monoclinic Cs2CdZn2O4 (C2/m, monoclinic) by r2SCAN -> energy separation ΔE to the next valence band 0.34 eV
orthorhombic NH4VO2(HPO4) (Pca2_1, orthorhombic) by r²SCAN+rVV10 -> energy separation ΔE to the next valence band 0.01 eV
monoclinic PSe (C2/m, monoclinic) by r²SCAN+rVV10 -> energy separation ΔE to the next valence band 1.34 eV
layered perovskite Li2SrTa2O7 (I4/mmm, tetragonal) by r2SCAN -> energy separation ΔE to the next valence band 0.00 eV
orthorhombic Na2MgS2 (Ibam, orthorhombic) by r2SCAN -> energy separation ΔE to the next valence band 0.03 eV
NaCaAlF6·H2O (P21/c) by r2SCAN -> energy separation ΔE to the next valence band 0.00 eV
trigonal MgScGaCl6 (P-31c, trigonal) by r²SCAN+rVV10 -> energy separation ΔE to the next valence band 0.57 eV
cubic K3SbTe4 (I-43m, cubic) by r²SCAN+rVV10 -> energy separation ΔE to the next valence band 0.00 eV
orthorhombic La3TaO7 (Cmmm, orthorhombic) by r2SCAN -> energy separation ΔE to the next valence band 0.01 eV
orthorhombic Nd2WO6 (P2_12_12_1, orthorhombic) by r2SCAN -> energy separation ΔE to the next valence band 0.00 eV
trigonal Zn2GeF6 (P-31m, trigonal) by r2SCAN -> energy separation ΔE to the next valence band 1.64 eV
tetragonal ThPoO (P4/nmm, tetragonal) by r²SCAN+rVV10 -> energy separation ΔE to the next valence band 0.00 eV
monoclinic Ba2Hg(BO3)2 (C2/m, monoclinic) by r2SCAN -> energy separation ΔE to the next valence band 0.42 eV
orthorhombic Rb2LiBrF6 (Pmmn, orthorhombic) by r2SCAN -> energy separation ΔE to the next valence band 0.00 eV
monoclinic Cs2KCo(CN)6 (P2_1/c, monoclinic) by r2SCAN -> energy separation ΔE to the next valence band 0.00 eV
triclinic C28H18N4O2 (P-1, triclinic) by r²SCAN+rVV10 -> energy separation ΔE to the next valence band 0.45 eV